r²SCAN run on reduced-density amorphous InGaZnO₄ (ρ = 5.24 g cm⁻³), Ga atom (bonded to 4 O at 1.77 to 1.94 Å), defect-free, quenched sample 7 (remark: such values missed their lab check; a learned potential made the glass) finished: ⁷¹Ga C_Q = -27.7 MHz, η (EFG) = 0.77